{"compound": "ordered In0.5Ga0.5As0.75Sb0.25", "space_group": "P3m1", "system": "(0001) in-plane biaxial strain of -0.5%", "method": "r²SCAN", "strain normal to the (0001) plane [%]": 0.213}